First-principles data

Crystal & Symmetry & System & Method & Remark & Isotropic ²⁷Al hyperfine coupling a [MHz] & Axial ²⁷Al hyperfine coupling b (A∥ = a + 2b) [MHz] \\
\hline
wurtzite AlN & P63mc & C on N's site next to Sc on Al's site, charge 0, spin 1/2, about C3v symmetry, nucleus: Al with 4 N at 1.88 to 1.89 Å, 4.24 Å from the atom with the most spin, mean of 6 alike & DD-PBE0 on HSE06 geometries & the isotropic part lacks core polarization & 0.61 & 0.47 \\